Computed values

We ran DFT-r2SCAN on the (100) surface of SrCuAsF (P4/nmm) (10.2 Å film) and found that its density of states N(E) averaged over approximately EF ± 0.2 eV is 0.299 states/eV per atom. We ran DFT-PBEsol on Zn2BeMgO4 (#121) and found that its E_form is -2.09 eV atom⁻¹. When a (11-20)-oriented surface of Ga4InAsSb4 (#160) (6.5 Å film) is calculated with DFT-r2SCAN, the ionization potential (IP) is 4.92 eV. We ran DFT-PBEsol on La3Y5O12 (Pm) and found that its energy of mixing ΔE_mix (reference states: Y2O3 and La2O3, both in space group Pnma) is 23.27 meV atom⁻¹ and its reciprocal of the direction-averaged inverse hole effective mass is 2.082 m₀. We ran r2SCAN+D4+SOC on an isolated sheet of InTe (indium(II) telluride) (#166) (3 layers) and found that its cleaving energy is 0.20 J/m^2. When In2Pt8Ni5Fe (#69) is calculated with r2SCAN+rVV10, the total magnetic moment per atom is 0.60 μB/atom. When As substituting for S (next to 2 Cu and 2 Fe) in CuFe2S3 (Pnma) (1 in 12) is calculated with MS1 (remark: doubtful: the run may have ended in a false, metastable or unconverged electronic or spin state), the density of states N(E) averaged over approximately EF ± 0.4 eV is 0.636 states/eV per atom. We ran DFT-r2SCAN on an isolated sheet of SnTiSSe3 and found that its density of states N(E) averaged over approximately EF ± 0.4 eV is 0.203 states/eV per atom.